Simulation summary

RuAgF6 (P-31c), pressurized to 20 GPa by GW (G0W0@HSE06) -> calculated energy band gap 2.28 eV